First-principles data

Calculations on petzite Ag3AuTe2 with r2SCAN yield a mean Bader charge (Ag) of 0.24 e, a mean Bader charge (Au) of -0.28 e and a mean Bader charge (Te) of -0.22 e.
With r2SCAN+U, we obtain for La2CuNiO6 (R-3) a mean Bader charge (La) of 2.17 e, a mean Bader charge (Cu) of 1.32 e, a mean Bader charge (Ni) of 1.45 e and a mean Bader charge (O) of -1.18 e.
With r2SCAN, we obtain for Pt5Ge (C2/m) a mean Bader charge (Pt) of -0.16 e and a mean Bader charge (Ge) of 0.82 e.
With r2SCAN, we obtain for ordered Sc0.25Ga0.75N (Cm) a mean Bader charge (Sc) of 1.88 e, a mean Bader charge (Ga) of 1.63 e and a mean Bader charge (N) of -1.69 e.